a free-standing (-111) film of 6 cation layers cut from monoclinic (P21/c) HfO2, bare, doped with 2 N for O and 1 O vacancy per 44 Å² cell, dopants in the second cation layer | one-shot HSE06 on r2SCAN+rVV10 orbitals and geometries (remark: not checked against measurements; includes a move of the O vacancy to the surface) | energy to dissolve nitrogen, consuming NH3 and producing H2O 2.638 eV per N